First-principles data

r2SCAN+rVV10//rev-vdW-DF2 run on Me-amd ligand loss from AlH(Me-amd)* to give AlH* and Me-amd* on CoAl(110) with Al/Co termination, Me-amd: N,N'-dimethylacetamidinate (remark: this method puts whole depositions too far uphill; the slab's lower magnetic state isn't used) finished: energy of reaction with all species adsorbed separately = 0.78 eV
HSE06-D3(BJ)//r2SCAN+rVV10 run on adsorbate-free Si(001)-(2 × 1), reaction AsH2C(CH3)3(g) → AsHC(CH3)3* + H* (dissociative adsorption) at facing atoms of two dimer rows (bare Si and bare Si), 2.36 nm² supercell (remark: not checked against measurements; a state with two lone dangling bonds may have a lower, spin-polarized form) finished: ΔE_rxn (separated reactants → product) = -2.59 eV
RPBE//r2SCAN+rVV10 run on free sheet of graphene, etch step ClF3(g) → ClF2 (near the surface, with no covalent bond to it) + F (on 1 C), where the ClF2 is held as an anion (ClF3 breaking its Cl-F bond), 1.30 nm² cell (remark: not checked against measurements) finished: ΔE from the separated reactants to the product = -0.09 eV
r2SCAN+rVV10//rev-vdW-DF2 run on reaction Ta(CH3O)N* → TaN* + CH3O* on N-terminated ε-TaN(10-11) (remark: this method puts whole depositions too far uphill) finished: energy of reaction with all species adsorbed separately = 0.09 eV
optB88-vdW//rev-vdW-DF2 run on surface step CHCHCHCHCH* + O* → CHCHCHCHC* + OH* on the (111) face of iridium (remark: not checked against measurements) finished: energy of reaction with all species adsorbed separately = 0.03 eV
HSE06-D3(BJ)//r2SCAN+rVV10 run on 2×1-reconstructed clean Si(001), reaction SiH3Cl(g) → SiH2Cl* + H* (dissociative adsorption) at neighbouring atoms of two dimers in one row (bare Ge and bare Ge), 2.36 nm² surface cell (remark: not checked against measurements; a state with two lone dangling bonds may have a lower, spin-polarized form) finished: ΔE_rxn from the separated reactants to the product = -1.59 eV
HSE06-D3(BJ)//r2SCAN+rVV10 run on a-Si3N4 with 4.3 NH2/nm² and 4.3 NH/nm², reaction [C6H4S]H* + RuO4 → [C6H4S]ORuO2(OH)* at a full inhibitor layer of benzenethiol (bound by PhSH + NH2* → C6H5S* + NH3; 3.4 per nm²), less one molecule per cell,, 1.16 nm² supercell (remark: not checked against measurements; its edge-sharing tetrahedra may be unusually reactive; one patch of a glass that a learned potential made; the slab has a lower form) finished: ΔE, separated reactants → adsorbed products = -2.29 eV
optB88-vdW//rev-vdW-DF2 run on Al(CH3CH(CH2)CH3)3Cl* + RuCl3* → Al(CH3CH(CH2)CH3)2Cl* + Ru(CH3CH(CH2)CH3)Cl3* on the Al-terminated RuAl(100) surface (remark: this method puts whole depositions too far uphill; a bond is so stretched that an adsorbate may be little more than its pieces) finished: energy of reaction with all species adsorbed separately = -0.61 eV
HSE06-D3(BJ)//r2SCAN+rVV10 run on clean Si(001)-2×1, reaction Sn (adatom) + Si (top layer) → Sn (top layer) + Si (adatom) (an adatom's exchange into the top layer), 2.36 nm² cell (remark: not checked against measurements; a bare dimer is flat rather than buckled in some state; its electronic state is in doubt) finished: reaction energy (ΔE_rxn) = 0.23 eV
HSE06-D3(BJ)//r2SCAN+rVV10 run on dried amorphous SiO2, with strained, exposed Si and 1.4 free OH per nm², reaction HfCl4 → HfCl3* + Cl*, 1.45 nm² cell (remark: not checked against measurements; one patch of a glass that a learned potential made; other bonds change too; the slab has a lower form) finished: ΔE, separated reactants → adsorbed products = -2.50 eV
r2SCAN+rVV10 run on clean Ru(0001), reaction benzotriazole → C6H4N3* + H* (by C-H scission), 1.01 nm² supercell (remark: not checked against measurements) finished: ΔE, separated reactants → adsorbed products = -2.91 eV
rev-vdW-DF2 run on the reaction SiH2SiH2* → 2 SiH2* on Ru/Si-terminated CsCl-type RuSi(110) (remark: not checked against measurements; a bond is so stretched that an adsorbate may be little more than its pieces) finished: energy of reaction with all species adsorbed separately = 0.29 eV